Calculated properties

YHfN2 [R-3m, No. 166], dilute Co solute
functional: DFT (r2SCAN)
cobalt heat of solution: 1.67 eV
enthalpy of solution of Co at saturation: 1.67 eV
lattice volume change per dissolved cobalt atom: -5.6 Å^3

Hf6Al2N [Fm-3m, No. 225], dilute Co solute
functional: DFT (r2SCAN)
cobalt heat of solution: 0.55 eV
enthalpy of solution of Co at saturation: 1.41 eV
lattice volume change per dissolved cobalt atom: -3.2 Å^3

Sc2Hf3N4 [P-3m1, No. 164], dilute Co solute
functional: DFT (r2SCAN)
cobalt heat of solution: 1.95 eV
enthalpy of solution of Co at saturation: 2.77 eV
lattice volume change per dissolved cobalt atom: 12.3 Å^3

Zr2TiN [Immm, No. 71], dilute Co solute
functional: DFT (r2SCAN)
cobalt heat of solution: 1.63 eV
enthalpy of solution of Co at saturation: 2.30 eV
lattice volume change per dissolved cobalt atom: -5.9 Å^3

W7Mo [R-3m, No. 166], dilute Co solute
functional: DFT (PBEsol)
cobalt heat of solution: 1.06 eV
enthalpy of solution of Co at saturation: 1.24 eV
lattice volume change per dissolved cobalt atom: -3.9 Å^3

MoRu3 [P63/mmc, No. 194], dilute Co solute
functional: DFT (PBEsol)
cobalt heat of solution: 0.03 eV
enthalpy of solution of Co at saturation: 0.17 eV
lattice volume change per dissolved cobalt atom: -3.1 Å^3

HfTiC2 [R-3m, No. 166], dilute Co solute
functional: DFT (r2SCAN)
cobalt heat of solution: 2.07 eV
enthalpy of solution of Co at saturation: 2.07 eV
lattice volume change per dissolved cobalt atom: 8.4 Å^3

Ta5NbC4 [C2/m, No. 12], dilute Co solute
functional: DFT (PBEsol)
cobalt heat of solution: 1.72 eV
enthalpy of solution of Co at saturation: 1.92 eV
lattice volume change per dissolved cobalt atom: -4.4 Å^3

Ru5Si3 [Pbam], dilute Co solute
functional: DFT (r2SCAN)
cobalt heat of solution: 0.18 eV
enthalpy of solution of Co at saturation: 0.18 eV
lattice volume change per dissolved cobalt atom: -2.8 Å^3

ZrTi2C2 [R-3m], dilute Co solute
functional: DFT (r2SCAN)
cobalt heat of solution: 0.22 eV
enthalpy of solution of Co at saturation: 0.98 eV
lattice volume change per dissolved cobalt atom: 4.6 Å^3